formula	system	theory	remark	isotropic average Tr(A)/3 of the ⁶⁹Ga hyperfine tensor [MHz]	⁶⁹Ga hyperfine tensor eigenvalue closest to zero [MHz]	principal value of A(⁶⁹Ga) with the second-largest magnitude [MHz]	⁶⁹Ga HFC tensor principal value of greatest magnitude [MHz]
a-InGaZnO$_4$ cooled at a rate of 3 × 10¹² K/s	Ga atom (neighbours O at 1.82, 1.87 and 1.90 Å; nearest metal Zn at 3.06 Å; 1.62 Å from the defect) with the most spin in its sphere at an O vacancy (charge +1; the missing O was bonded to 1 In, 1 Ga and 2 Zn; nearest metals Ga at 1.6 Å, In at 2.1 Å, Zn at 2.5 Å, Zn at 2.5 Å and Zn at 3.7 Å)	HSE06 on r2SCAN geometries	not checked against measurements; a learned potential made the glass; this method's Ga and In couplings were 30 to 70% too small in two measured radicals; the isotropic part lacks core polarization; this form is never the stable one in HSE06	2320	2245	2248	2467
amorphous form of Ga$_2$O$_3$	Ga atom (neighbours O at 1.84, 1.85 and 1.86 Å; nearest metal Ga at 2.94 Å; 1.66 Å from the defect) with the most spin in its sphere at an O vacancy (charge +1; the missing O was bonded to 3 Ga; nearest metals Ga at 1.7 Å, Ga at 1.8 Å, Ga at 2.1 Å, Ga at 3.1 Å and Ga at 3.1 Å)	r2SCAN meta-GGA	not checked against measurements; a learned potential made the glass; this method's Ga and In couplings were 30 to 70% too small in two measured radicals; the isotropic part lacks core polarization; this form is never the stable one in HSE06	2424	2353	2354	2564
amorphous Ga-Zn oxide (Ga:Zn = 1:1)	Ga atom (neighbours O at 1.81, 1.81, 1.84 and 1.92 Å; nearest metal Zn at 2.90 Å; 3.27 Å from the defect) at an O vacancy (charge +1; the missing O was bonded to 1 Ga and 2 Zn; nearest metals Ga at 1.6 Å, Zn at 1.6 Å, Zn at 2.5 Å, Ga at 3.3 Å and Ga at 3.3 Å)	LAK on r2SCAN geometries	not checked against measurements; a learned potential made the glass; the isotropic part lacks core polarization; this form is never the stable one in HSE06	29.2	26.0	26.6	35.0
a-Ga-Zn-O (cation ratio Ga:Zn = 5:1)	Ga atom (neighbours O at 1.85, 1.87, 1.88 and 1.89 Å; nearest metal Ga at 2.89 Å; 3.44 Å from the defect) at an O vacancy (charge +1; the missing O was bonded to 3 Ga; nearest metals Ga at 1.8 Å, Ga at 1.9 Å, Ga at 2.5 Å, Zn at 3.1 Å and Ga at 3.4 Å)	LAK on r2SCAN geometries	not checked against measurements; a learned potential made the glass; the isotropic part lacks core polarization; this form is never the stable one in HSE06	92.0	89.0	90.0	98.0
amorphous indium gallium zinc oxide with an atomic ratio of In:Ga:Zn = 1:3:2	Ga atom (neighbours O at 1.81, 1.82, 1.89 and 1.93 Å; nearest metal Ga at 2.98 Å; 4.7 Å from the defect) at an O vacancy (charge +1; the missing O was bonded to 2 Ga and 1 Zn; nearest metals Ga at 1.8 Å, Ga at 1.9 Å, Zn at 2.7 Å, Ga at 3.5 Å and Zn at 3.6 Å)	HSE06 on r2SCAN geometries	not checked against measurements; a learned potential made the glass; this method's Ga and In couplings were 30 to 70% too small in two measured radicals; the isotropic part lacks core polarization; this form is never the stable one in HSE06	25.2	23.2	23.7	28.8
amorphous indium gallium zinc oxide with an atomic ratio of In:Ga:Zn = 1:4:1	Ga atom (neighbours O at 1.85, 1.89 and 1.89 Å; nearest metal Ga at 2.96 Å; 1.71 Å from the defect) with the most spin in its sphere at an O vacancy (charge +1; the missing O was bonded to 1 In and 2 Ga; nearest metals Ga at 1.7 Å, In at 2.2 Å, Ga at 2.7 Å, In at 3.4 Å and Ga at 3.4 Å)	LAK on r2SCAN geometries	not checked against measurements; a learned potential made the glass; the isotropic part lacks core polarization; this form is never the stable one in HSE06	2468	2404	2408	2594
a-Ga-Zn-O (cation ratio Ga:Zn = 2:1)	Ga atom (neighbours O at 1.82, 1.84, 1.88 and 1.89 Å; nearest metal Zn at 3.06 Å; 4.66 Å from the defect) at an O vacancy (charge +1; the missing O was bonded to 2 Ga and 2 Zn; nearest metals Ga at 1.8 Å, Ga at 2.0 Å, Zn at 2.5 Å, Zn at 2.5 Å and Zn at 2.8 Å)	HSE06 on r2SCAN geometries	not checked against measurements; a learned potential made the glass; this method's Ga and In couplings were 30 to 70% too small in two measured radicals; the isotropic part lacks core polarization; this form is never the stable one in HSE06	27.3	26.5	26.6	28.9
a-In-Ga-O (cation ratio In:Ga = 1:5)	Ga atom (neighbours O at 1.90, 1.92 and 1.92 Å; nearest metal Ga at 3.11 Å; 1.74 Å from the defect) with the most spin in its sphere at an O vacancy (charge +1; the missing O was bonded to 3 Ga; nearest metals Ga at 1.7 Å, Ga at 2.7 Å, Ga at 2.7 Å, Ga at 3.2 Å and Ga at 3.3 Å)	HSE06 on r2SCAN geometries	not checked against measurements; a learned potential made the glass; this method's Ga and In couplings were 30 to 70% too small in two measured radicals; the isotropic part lacks core polarization; this form is never the stable one in HSE06	4160	4087	4089	4304
a-Ga-Zn-O (cation ratio Ga:Zn = 1:2)	Ga atom (neighbours O at 1.79, 1.81, 1.85 and 1.91 Å; nearest metal Zn at 2.78 Å; 3.56 Å from the defect) at an O vacancy (charge +1; the missing O was bonded to 2 Ga and 2 Zn; nearest metals Ga at 1.7 Å, Zn at 2.4 Å, Zn at 2.7 Å, Ga at 2.9 Å and Zn at 3.3 Å)	LAK on r2SCAN geometries	not checked against measurements; a learned potential made the glass; it may ionize in a larger cell; the isotropic part lacks core polarization; this form is never the stable one in HSE06	23.3	21.2	22.0	26.6
amorphous In-Ga-Zn oxide (In:Ga:Zn = 1:2:1)	Ga atom (neighbours O at 1.83, 1.83, 1.88 and 1.89 Å; nearest metal In at 2.99 Å; 4.7 Å from the defect) at an O vacancy (charge +1; the missing O was bonded to 1 In and 2 Ga; nearest metals Ga at 1.7 Å, In at 2.7 Å, Ga at 2.9 Å, Ga at 3.0 Å and Zn at 3.1 Å)	LAK on r2SCAN geometries	not checked against measurements; a learned potential made the glass; the isotropic part lacks core polarization; this form is never the stable one in HSE06	51.7	49.1	49.3	56.7
amorphous indium gallium zinc oxide with an atomic ratio of In:Ga:Zn = 2:3:1	Ga atom (neighbours O at 1.80, 1.87, 1.87 and 1.89 Å; nearest metal Ga at 3.11 Å; 4.17 Å from the defect) at an O vacancy (charge +1; the missing O was bonded to 2 In, 1 Ga and 1 Zn; nearest metals In at 1.9 Å, Zn at 2.2 Å, In at 2.4 Å, Ga at 2.6 Å and Ga at 3.7 Å)	LAK on r2SCAN geometries	not checked against measurements; a learned potential made the glass; it may ionize in a larger cell; the isotropic part lacks core polarization; this form is never the stable one in HSE06	81.3	78.3	78.7	87.1
amorphous In-Ga-Zn oxide (In:Ga:Zn = 1:3:6)	Ga atom (neighbours O at 1.85, 1.87 and 1.91 Å; H at 1.85 Å; nearest metal Ga at 2.72 Å; 1.8 Å from the defect) at an O vacancy holding one H (charge 0; as H on metal; the missing O was bonded to 1 Ga and 3 Zn; nearest metals Ga at 1.8 Å, Zn at 1.9 Å, Zn at 2.4 Å, Zn at 2.7 Å and Ga at 2.9 Å)	HSE06 on r2SCAN geometries	not checked against measurements; a learned potential made the glass; it may ionize in a larger cell; this method's Ga and In couplings were 30 to 70% too small in two measured radicals; the isotropic part lacks core polarization; this form is never the stable one in HSE06	1084	1047	1051	1155